Simulation summary

Q: What does r2SCAN+rVV10 give for the reaction SiH2Cl2 → SiH2Cl* + Cl* (dissociative adsorption) on pristine Ta(110) surface (1.23 nm² cell) (remark: not checked against measurements; other bonds change too)?
A: The reaction energy from separated reactants to product is -6.51 eV.

Task: estimate the rev-vdW-DF2//r2SCAN+rVV10 result for the reaction Si3H8(g) → Si2H5* + SiH3* (dissociative adsorption; Si2H5 goes to the Ge atom and SiH3 to the Sn atom) at the two atoms of one dimer (bare Ge and bare Sn) on H-terminated Ge(001)-(2×1) except at the reaction site (2.56 nm² cell) (remark: not checked against measurements; one fragment hasn't reached its own site; other bonds change too).
Answer: reaction energy from separated reactants to product -0.34 eV

Task: estimate the rev-vdW-DF2 result for the reaction Ru(acac)* → Ru(CH3C(O)CHC(CH2)O)* + H* on Al/Ru-terminated RuAl(110) (acac: acetylacetonate) (remark: this method puts whole depositions too far uphill).
Answer: ΔEr (each adsorbed species calculated separately) -0.50 eV

Q: What does r2SCAN+rVV10//rev-vdW-DF2 give for dmap(ads) + H2O2(ads) → Hdmap(ads) + OOH(ads) on Cu(111) (Hdmap: 1-dimethylamino-2-propanol, dmap: 1-dimethylamino-2-propoxide) (remark: not checked against measurements)?
A: The ΔEr (each adsorbed species calculated separately) is 0.27 eV.